{"formula": "diffusion of Zr along the (11-22)[1-100] symmetric tilt GB in hcp Ru", "xc": "RPBE", "remark": "the same calculation in r2SCAN missed its lab check", "energy of the substitutional Zr above the most stable state of Zr there [eV]": 0.00, "energy of the pair of substitutional Zr and a vacancy on Ru sites above the most stable state of Zr there [eV]": 1.33}